Computed values

Compound & System & Functional & Remark & Result \\
\hline
amorphous SiO2 with 4.1×10¹⁴ OH/cm² & reaction O-H* + SiHCl3 → O-SiHCl2* + HCl, 1.45 nm² supercell & r2SCAN+rVV10 & this method missed its lab check on barriers; a lower path may exist; one patch of a glass that a learned potential made; the reference surface relaxed to a lower form; the slab has a lower form & ΔETS (vs. separated reactants) 0.21 eV \\
TiN(111) capped by 1 ML O in the next-layer N positions, with one in three O bearing H & bis(ethylbenzene)molybdenum adsorbed, 1.62 nm² supercell, gas pressure 10 Pa & transition-state theory on rev-vdW-DF2//r2SCAN+rVV10 & not checked against measurements & lg θeq for molecular adsorption at 250 °C, with no reactions considered -4.1 \\
aminated (001) surface of monoclinic HfO2 with bridging NH2 and OH densities of 3.8 and 3.8 nm⁻², respectively & reaction O-H* + MoO2Cl2 → O-MoO2Cl* + HCl at a full inhibitor layer of aniline (bound by aniline + NH2* → C6H6N* + NH3; 3.8 per nm²), less one molecule per cell,, 1.06 nm² supercell, gas pressure 10 Pa & transition-state theory on HSE06-D3(BJ)//r2SCAN+rVV10 & not checked against measurements; from a constrained structure, not a true saddle; the slab has a lower form; the true top may be higher; with estimated vibrations & log k (base 10, k in s⁻¹) for the surface reaction from the adsorbed state at 400 °C 1.8 \\
W(110) (clean surface) & reaction MoO2Cl2 → MoO2Cl2* (between the inhibitors) at a full inhibitor layer of butanethiol (bound by BuSH → C4H9S* + ½ H2; 6.1 per nm²), less one molecule per cell,, 1.48 nm² supercell, gas pressure 10 Pa & transition-state theory on optB88-vdW//r2SCAN+rVV10 & not checked against measurements; from a constrained structure, not a true saddle; the inhibitors move aside, over an unknown barrier; the reference layer relaxed to a lower form; the top may be a constrained point on the way into the layer; with estimated vibrations & log10 of the back-reaction rate constant in s⁻¹ at 400 °C -11.4; log10 of the reactive sticking probability at 400 °C -0.2 \\